Calculated properties

Calculations on ordered Mg0.2Hg0.8S0.8Se0.2 (R3m) (+0.8% biaxial strain in the (0001) plane) with r²SCAN yield a unit-cell edge length a of 4.237 Å, a unit cell dimension c of 50.70 Å, a ρ of 6.535 g/cm3, an avg. NN distance rNN of 2.551 Å, a minimum first-shell distance around Mg of 2.453 Å and a maximum first-shell bond length around magnesium of 2.568 Å.
Calculations on pyrite-type platinum dibismuthide with GGA-PBEsol yield a DOS within ~0.4 eV of EF of 0.384 states/eV per atom.